{"compound": "interstitial O in amorphous InGaZnO4 (cooled at 270 K/ps)", "system": "at a site where it rests at charge 0 as a peroxide ion, with O bonded to In at 2.16 Å, In at 2.19 Å, Zn at 2.37 Å, and O bonded to Zn at 1.96 Å, Zn at 2.06 Å", "method": "DD-PBE0", "remark": "a learned potential made the glass; not checked against measurements, and a related check on crystals missed; a single hole may be bound too weakly; one site in one model; a lower form of another sort isn't counted", "transition level below conduction band (0/-1) [eV]": 0.79, "transition level below conduction band (-1/-2) [eV]": 1.82, "transition level above valence band (0/-1) [eV]": 2.71, "transition level above valence band (-1/-2) [eV]": 1.69}